crystal & symmetry & case & theory & remark & substitution energy E$_{sub}$ [eV] \\
\hline
Rb$_3$NaW$_2$O$_8$ & P$\bar{3}$m1, No. 164 & Mo replacing W, 1 out of 6 & HSE & - & 0.6 \\
Al$_7$P$_5$As$_2$ & Cm, No. 8 & In replacing Al (site 6 of 7), 1 out of 21 & LDA & doubtful: it includes the strain energy of another functional's geometry & 0.8 \\
BeZnSi$_2$P$_4$ & I$\bar{4}$, No. 82 & Ga replacing Zn, 1 out of 4 & r²SCAN & - & 0.9 \\
CaSc$_2$Pt$_3$ & P4/mmm, No. 123 & Ag replacing Pt (14-fold site), 1 out of 12 & GGA-PBEsol & doubtful & 1.6 \\
NaBC & P63/mmc & Ge substituting for B, 1 in 18 & rev-vdW-DF2 & doubtful: it includes the strain energy of another functional's geometry & 3.4 \\
sulphotsumoite (Bi$_3$Te$_2$S) & - & Cl replacing Te (6-fold site), 1 out of 12 & SevenNet-0+D3(BJ) (machine-learned potential) & - & -0.9 \\
Pb$_4$S$_3$Se & Cmmm, No. 65 & Bi replacing Pb (next to 5 S and 1 Se), 1 out of 16 & SG4 & doubtful: it includes the strain energy of another functional's geometry & 0.7 \\
Sr$_2$Pt$_3$Sn & R$\bar{3}$m, No. 166 & La replacing Sr, 1 out of 8 & GGA-PBEsol & - & -0.5 \\
Ba$_2$SiO$_2$S$_2$ & P2$_1$/m, No. 11 & As replacing S (5-fold site), 1 out of 8 & PBEsol+D3(BJ) & doubtful: it includes the strain energy of another functional's geometry & 3.6 \\
SrYBS$_4$ & P2$_1$/m, No. 11 & Zn replacing B, 1 out of 4 & HSE & - & 1.0 \\
ZrNiSi & P4/nmm, No. 129 & Pt replacing Ni, 1 out of 8 & r2SCAN+rVV10 & - & -0.4 \\
PtS & P42/mmc & B substituting for Pt, 1 in 16 & SevenNet-l3i5 (machine-learned potential) & - & 2.1 \\
BaMgPdZn & R3m, No. 160 & In replacing Mg, 1 out of 8 & HSE & doubtful: it includes the strain energy of another functional's geometry & -0.3 \\
V2Te & P4/nmm & S substituting for Te, 1 in 8 & r2SCAN+SOC & doubtful: it includes the strain energy of another functional's geometry & -1.6 \\
Sr$_2$MnTe$_2$F$_2$ & P$\bar{4}$m2, No. 115 & Bi replacing Mn, 1 out of 4 & vdW-DF2 & doubtful: it includes the strain energy of another functional's geometry & 2.0 \\
Ta$_2$NbB$_6$ & P$\bar{3}$1m, No. 162 & Zr replacing Ta, 1 out of 6 & MACE-MPA-0 (machine-learned potential) & - & -1.3 \\